Computed values

Q: What does DFT-PBEsol give for Sn2Ag4Au3 [C2/m]?
A: The ΔHf is -0.08 eV/atom.

Task: estimate the EAM (force field) result for CuNi3Pt2 [P4/mmm].
Answer: modulus of rigidity (Hill average) 56.33 GPa, Young's modulus (Voigt–Reuss–Hill average) 152.7 GPa, C11 253.4 GPa, C12 116.8 GPa, C13 159.4 GPa and C33 211.8 GPa

Task: estimate the DFT (r2SCAN) result for a neutral Co vacancy (site 6 of 7) in Co13Ni3 [Amm2] (32-atom cell).
Answer: average outward displacement of the defect's nearest neighbors -0.035 angstrom and largest host-atom relaxation distance 0.069 angstrom

Q: What does DFT (r2SCAN) give for TaCaNO2 (100) [I4/mcm] (8.1 Å film)?
A: The ionization potential is 5.21 eV.

Task: estimate the hybrid DFT (HSE06) result for a neutral helium interstitial in WPtSrO6 [P312] (27-atom cell, from the pure elements).
Answer: formation energy 0.51 eV

Q: What does vdW-DF-cx give for NiRhScSi3 [C2/m]?
A: The electronic DOS in a window of about ±0.4 eV centered on the Fermi energy is 0.377 states/eV per atom.

Task: estimate the DFT-PBEsol result for Sc3Y4 (110) [I4/mmm] (12.1 Å film).
Answer: electronic DOS in a window of about ±0.2 eV centered on the Fermi energy 2.146 states/eV per atom

Task: estimate the PET-OMat-S (machine-learned potential) result for In4Rh5Mn (110) [P4/mmm] (8.9 Å film).
Answer: E_surf 1.15 J/m2

Q: What does DFT-PBEsol give for the (10-10) surface of SrRh2 [P63/mmc] (9.3 Å film)?
A: The vacuum work function is 2.62 eV.

Q: What does DFT (LDA) give for a neutral H interstitial in RuRh2 [P-3m1] (27-atom cell, Ru-rich) (remark: doubtful: it includes the strain energy of another functional's geometry)?
A: The formation energy is -0.28 eV.

Task: estimate the WC result for a neutral vacant lead site (site 2 of 3) in SnCdPb3S5 [Cm] (30-atom cell).
Answer: calculated largest energy gap near the Fermi level 0.574 eV and calculated highest occupied to lowest unoccupied eigenvalue gap 0.574 eV

Task: estimate the LDA+SOC result for phosphorus incorporated on the germanium sublattice (next to 3 Si and 1 Sn) in SnSi5Ge6 [P2] (1 in 12) (remark: doubtful: it includes the strain energy of another functional's geometry).
Answer: substitution energy E_sub 0.23 eV

Q: What does DFT (r2SCAN) give for Mn substituting for Hf in HfTiP [P31m] (1 in 9)?
A: The electronic DOS in a window of about ±0.4 eV centered on the Fermi energy is 0.670 states/eV per atom, the spin polarization P close to the Fermi level is 4.08 %, the net spin magnetic moment per cell is 4.666 μB and the maximum spin magnetic moment on a single atom is 3.876 μB.

Task: estimate the r²SCAN+D3(BJ)-ATM+SOC result for Zr2Y2N3 (001) [C2/m] (16.6 Å film).
Answer: electronic DOS in a window of about ±0.2 eV centered on the Fermi energy 0.509 states/eV per atom

Task: estimate the PET-OMAD-S (machine-learned potential) result for gallium incorporated on the germanium sublattice (site 6 of 8) in SnGe8Si3 [P1] (1 in 16).
Answer: substitution energy E_sub 0.08 eV

Task: estimate the DFT (LDA) result for NiPt2Fe3 (110) [P4/mmm] (7.5 Å film).
Answer: vacuum work function 4.88 eV

Q: What does hybrid DFT (HSE06) give for Mg2C3 (010) [C2/m] (11.6 Å film)?
A: The ionization potential is 4.58 eV.

Q: What does DFT (r2SCAN) give for tellurium incorporated on the phosphorus sublattice in NiIrCaP2 [I-4m2] (1 in 10)?
A: The electronic DOS in a window of about ±0.4 eV centered on the Fermi energy is 0.450 states/eV per atom.

Task: estimate the DFT (r2SCAN) result for niobium incorporated on the tin sublattice in SnSi2Ge3 [P21] (1 in 4).
Answer: a 5.797 angstrom, unit-cell edge length b 5.676 angstrom, c lattice constant 9.001 angstrom, doped-site bond distance d_avg, averaged over the 4 nearest neighbours 2.556 angstrom and atomic volume change ΔΩ/Ω0 -0.408 %

Task: estimate the DFT (r2SCAN) result for niobium incorporated on the tungsten sublattice (site 5 of 5) in MoW5N6 [P3m1] (1 in 20).
Answer: substitution energy E_sub -1.13 eV

Task: estimate the DFT-PBEsol result for a neutral fluorine interstitial in KH3Cu2P2O8F2 [C2/m] (36-atom cell).
Answer: net spin magnetic moment per cell 3 μB and maximum spin magnetic moment on a single atom 0.582 μB

Q: What does hybrid DFT (HSE06) give for a neutral vacant nickel site in Sn2Ni2ScLa [C2/m] (24-atom cell, from the pure elements) (remark: doubtful: it includes the strain energy of another functional's geometry)?
A: The formation energy is 1.31 eV.

Task: estimate the hybrid DFT (HSE06) result for the (001) surface of celestine (SrSO4) [Pnma] (10.3 Å film).
Answer: calculated minimum direct band gap 6.834 eV

Q: What does hybrid DFT (HSE06) give for Ni3Ge2 (0001) [R-3m] (18.3 Å film)?
A: The electronic DOS in a window of about ±0.2 eV centered on the Fermi energy is 0.386 states/eV per atom.